DFT results

With the study of adsorption in HSE06+D4 (starting from r²SCAN's structures), we obtain for the orthorhombic TaNiAs (112) surface (space group Pnma) a H adsorption energy (HSE06+D4) of -1.184 eV.
With the study of adsorption in HSE06+D4 (starting from r²SCAN+rVV10's structures), we obtain for the (110) surface of Rb2S3 (space group Cmc21) a H adsorption energy (HSE06+D4) of 0.26 eV.
With the study of adsorption in HSE06+D4 (starting from r²SCAN's structures), we obtain for the tetragonal NiIr8 (301) surface (space group I4/mmm) a H adsorption energy (HSE06+D4) of -0.79 eV, an adsorption energy E_ads of CO calculated using HSE06 with the D4 dispersion correction of -2.55 eV and an E_ads(H) − E_ads(CO) (HSE06+D4) of 1.75 eV.
Calculations on the (111) surface of AgAu7 (space group Fm-3m) with the study of adsorption in HSE06+D4 (starting from r²SCAN's structures) yield a H adsorption energy (HSE06+D4) of 0.09 eV, an adsorption energy E_ads of CO calculated using HSE06 with the D4 dispersion correction of -0.37 eV and an E_ads(H) − E_ads(CO) (HSE06+D4) of 0.46 eV.